| Compound | Space group | Theory | Result |
|---|---|---|---|
| LaAgCu2F8 | I-4 | r2SCAN+U | mean Bader charge on silver atoms 0.83 e; mean Bader charge on lanthanum atoms 2.40 e; mean Bader charge on copper atoms 1.40 e; mean Bader charge on fluorine atoms -0.75 e |
| tetragonal PbAm2O2 | I4/mmm, No. 139 | r2SCAN | electron occupation of the 5f subshell per americium atom 6.4; centroid of the occupied Am 5f PDOS (EF = 0) -0.83 eV; electron occupation of the 2p subshell per oxygen atom 4.6; centroid of the occupied O 2p PDOS (EF = 0) -4.59 eV |
| tetragonal CsLiMnTe2 | I-4m2, No. 119 | r2SCAN+rVV10 | electron occupation of the 5p subshell per cesium atom 6.0; cesium 5p band centre (filled states only, valence band top at zero) -8.47 eV; electron occupation of the 3d subshell per manganese atom 5.4; manganese 3d band centre (filled states only, valence band top at zero) -2.78 eV; electron occupation of the 5s subshell per tellurium atom 1.8; tellurium 5s band centre (filled states only, valence band top at zero) -10.32 eV |
| monoclinic NbCuGa | P21/m, No. 11 | r2SCAN | average QTAIM atomic volume of Nb 16.3 Å³; average QTAIM atomic volume of Cu 13.0 Å³; average QTAIM atomic volume of Ga 15.4 Å³ |
| tetragonal Ba4TiSb4 | P42/nmc, No. 137 | r2SCAN+rVV10 | valence-band separation Ev1 − Ev2 0.00 eV |
| monoclinic HgNbBr6 | C2/m, No. 12 | r2SCAN+rVV10 | m*e (∥ layers) 2.8 mₑ; electron density-of-states effective mass 4.5 mₑ; effective density of states in the conduction band at room temperature 2.4e+20 cm⁻³; gap to the next-higher conduction band in the same spin channel 0.03 eV; hole eff. mass 1.1 mₑ; intralayer hole effective mass 0.76 mₑ |
| orthorhombic MgGaRhO4 | Imma, No. 74 | r2SCAN shifted to the HSE06 gap | long-wavelength limit of the optical refractive index n∞ 2.10; optical dielectric constant 4.43; refractive index at a wavelength of 589 nm 2.17; long-wavelength refractive-index anisotropy 0.031; Δn(589 nm) 0.041; energy at which direct absorption first reaches 1 per micrometre 3.45 eV |
| triclinic C6H10Cu4I4N8S2 | P-1, No. 2 | r2SCAN+rVV10 | shear modulus 8.5 GPa; Young's modulus E 21.8 GPa; ν 0.29; density 3.47 g/cm³; modulus of hydrostatic compression 15.7 GPa; A^U 2.4 |
| tetragonal Mg5Ag2In | I4/mcm, No. 140 | r2SCAN | volume-specific absorption cross-section σ_abs/V of a small sphere in H₂O (400–700 nm) 6.8 μm²/μm³; volume-specific absorption cross-section σ_abs/V of a small sphere in H₂O (700–1350 nm) 1.6 μm²/μm³ |
| monoclinic MgPd6In3 | P21/m, No. 11 | r2SCAN | Pd 4d contribution to N(EF) in states per eV per Pd atom 0.24; In 5s contribution to N(EF) in states per eV per In atom 0.075; In 5p contribution to N(EF) in states per eV per In atom 0.35 |
| BaCaF4 | P4/mmm | r2SCAN | electron density-of-states effective mass 0.68 mₑ; effective density of states in the conduction band at room temperature 1.4e+19 cm⁻³; energy distance from the lowest conduction band to the next 1.63 eV; hole eff. mass 2.9 mₑ; valence band DOS mass 8.6 mₑ; effective valence band density of states (300 K) 6.3e+20 cm⁻³ |
| orthorhombic Hf4ZnC2 | Cmcm, No. 63 | r2SCAN | real relative permittivity (n² − k²) at 633 nm 1.9; imaginary part of the dielectric function at 633 nm 12 |
| Hf3Zr2Pt2 | C2/m | r2SCAN | interband imaginary permittivity ε″ at 0.5 eV 82; interband imaginary permittivity ε″ at 0.75 eV 46; interband imaginary permittivity ε″ at 1 eV 38; interband imaginary permittivity ε″ at 1.25 eV 31; interband imaginary permittivity ε″ at 1.5 eV 26; interband imaginary permittivity ε″ at 2 eV 22 |
| monoclinic Au3Ga2Te4 | C2/c, No. 15 | HSE06 | calculated energy gap 0.0 eV |
| rhombohedral Mg2Am3Sb3O14 | R-3m, No. 166 | r2SCAN | calculated energy gap 0.5 eV |
| trigonal Zr3Mn8Zn | P3m1, No. 156 | r2SCAN | electron occupation of the 4d subshell per zirconium atom 3.3; centroid of the occupied Zr 4d PDOS (EF = 0) -1.80 eV; electron occupation of the 3d subshell per manganese atom 5.7; centroid of the occupied Mn 3d PDOS (EF = 0) -2.88 eV; electron occupation of the 3d subshell per zinc atom 10; centroid of the occupied Zn 3d PDOS (EF = 0) -7.08 eV |